DFT results

Compound  Case  Functional  Ground-state partial charge on calcium from Bader analysis [e]
sapphire (Al2O3)  calcium–vacancy defect pair (Ca_Al–V_Al), charge -2, atom: Ca with 7 O at 2.12 to 2.89 Å, part of the defect  r2SCAN  1.54